DFT results

[HSE06 ΔSCF on r2SCAN+rVV10 geometries] bare (100) face of MgO, surface Mg atom (bonded to 5 O, and to Br of the adsorbate; 0.1 Å above the adsorbate-free surface's top heavy atom) beside reacted HBr (split into Br (on Mg) and H (on O)), coverage = 0.71/nm2 (remark: its lab check passed, but had no case like this; its calibration, in a metal, may not carry over; other products may be lower): Mg 2p3/2 XPS binding energy referred to the vacuum level of the surface before adsorption and calibrated to a single measured peak = 53.89 eV